First-principles data

We ran r²SCAN on Nb$_2$In$_4$Al intermetallic (space group P4/mbm) and found that its mass per unit volume is 7.66 g/cm^3, its energy relative to competing phases is 33 meV atom⁻¹, its cohesion energy is 3.89 eV per atom and its D(E$_F$) is 0.47 per eV per atom.
When PdAsO$_4$ (space group P2/m) is calculated with r²SCAN, the mass per unit volume is 6.49 g/cm^3, the energy relative to competing phases is 96 meV atom⁻¹ and the cohesion energy is 3.89 eV per atom.
We ran r²SCAN on Zn3(BO3)2 (space group R3c) and found that its mass per unit volume is 4.53 g/cm^3, its energy relative to competing phases is 36 meV atom⁻¹ and its cohesion energy is 5.14 eV per atom.
When Na$_3$GaSiO$_5$ (space group Pna2$_1$) is calculated with r²SCAN, the mass per unit volume is 3.26 g/cm^3, the energy relative to competing phases is 23 meV atom⁻¹ and the cohesion energy is 4.83 eV per atom.
When Rb$_2$La$_4$O$_4$Te$_3$ (space group I4/mmm) is calculated with r²SCAN, the mass per unit volume is 5.79 g/cm^3 and the cohesion energy is 5.46 eV per atom.
When Sr7Ag24AuF48 (space group Cmm2) is calculated with r²SCAN, the mass per unit volume is 5.29 g/cm^3, the energy relative to competing phases is 72 meV atom⁻¹ and the cohesion energy is 3.55 eV per atom.
We ran r2SCAN+rVV10 on Cs$_3$HI$_2$ (space group Amm2) and found that its mass per unit volume is 4.25 g/cm^3, its energy relative to competing phases is 45 meV atom⁻¹ and its cohesion energy is 2.51 eV per atom.
When C$_4$H (space group P$\bar{3}$m1) is calculated with r2SCAN+rVV10, the mass per unit volume is 2.75 g/cm^3, the energy relative to competing phases is 61 meV atom⁻¹ and the cohesion energy is 6.64 eV per atom.
We ran r²SCAN on nickel gallium germanide (Ni$_3$Ga$_2$Ge) (space group P6$_3$/mmc) and found that its mass per unit volume is 7.77 g/cm^3, its energy relative to competing phases is -11 meV atom⁻¹, its cohesion energy is 4.29 eV per atom and its D(E$_F$) is 0.51 per eV per atom.
We ran r²SCAN on Ba$_6$Y$_6$RhPd$_{24}$Zn$_8$ (space group Pm$\bar{3}$m) and found that its mass per unit volume is 8.31 g/cm^3, its energy relative to competing phases is 23 meV atom⁻¹, its cohesion energy is 4.11 eV per atom and its D(E$_F$) is 0.32 per eV per atom.
We ran r²SCAN on Nb6HgAl (space group P4/nmm) and found that its mass per unit volume is 8.98 g/cm^3, its energy relative to competing phases is 88 meV atom⁻¹, its cohesion energy is 5.37 eV per atom and its D(E$_F$) is 0.67 per eV per atom.
We ran r²SCAN on KBC6H2 (space group C2/m) and found that its mass per unit volume is 1.46 g/cm^3, its energy relative to competing phases is 106 meV atom⁻¹ and its cohesion energy is 5.83 eV per atom.